Formula & Symmetry & System & Theory & Remark & Result \\
\hline
Fe2Mo & P63/mmc & (10-10) surface, 12.0 Å film & r2SCAN & doubtful & surface energy 2.67 J/m^2 \\
orthorhombic Ag3SF2(010) slab & Immm & 9.8 Å slab & r2SCAN & - & surface energy 0.40 J/m^2 \\
monoclinic Zr2Ta4C5Si & Pm & - & r2SCAN+SOC & - & density of states N(E) averaged over approximately EF ± 0.4 eV 0.292 states/eV per atom \\
orthorhombic Sr2Cu3O5 & Immm & - & LDA & - & calculated VBM–CBM gap 0.00 eV \\
Cu5Zn2Al & - & (100) film, thickness ≈ 7 Å, indexed as {110} in the underlying tetragonal cell, Ga substituted for the outermost Al & r2SCAN & - & E_vac − EF 4.41 eV \\
monoclinic In4AlPSb4 & Cm & Cd substitutional on In (site 2 of 4), sublattice concentration 1/12 & HSE06 & doubtful & substitution energy 0.71 eV \\
hexagonal Ta2WN3(11-20) slab & P-6m2 & 4.4 Å slab & HSE06 & - & calculated VBM–CBM gap 0.00 eV \\
Sc4FeRh3 & I4/mmm & - & HSE06 & - & calculated VBM–CBM gap 0.00 eV \\